{"formula": "Ru", "sg": "P63/mmc", "case": "migration of a substitutional Hf impurity atom into a neighboring V_Ru, 2.7 Å jump with fractional vector 1, 1, 0", "xc": "r2SCAN + a wind-force scattering model", "remark": "this method missed its lab check; its sign is often wrong in transition metals", "K (= Z*_w·ρ, j ∥ jump direction, negative along the electron flow) [uOhm cm]": 60}